Simulation summary

Formula; Space group; System; Functional; Result
ZrAs2O7; C2/c; calculated at 300 K; DFT (r2SCAN); "lattice thermal conductivity (a) 5.3 W/(m K); lattice thermal conductivity (b) 3.6 W/(m K); lattice thermal conductivity (c) 5.8 W/(m K)"
barium iron oxide Ba2FeO4; P21/c; -; r²SCAN+U; "rms displacement along one axis at 0 K (Ba) 0.039 Å; rms displacement along one axis at 0 K (Fe) 0.040 Å; rms displacement along one axis at 0 K (O) 0.068 Å"
SrV4O10; Cm; -; r²SCAN+U and HSE06; "largest shear thickness coupling k2 6.9 %; largest clamped film e31f 1.64 C/m²; largest harvesting figure 7.9 GPa"
CdInAsS; R3m; calculated at 300 K; r²SCAN+rVV10; "cubic forces at classical thermal displacements percent of harmonic 20; four phonon percent of heat carrying phonons scattering 29; tunnelling percent of conductivity 0.00"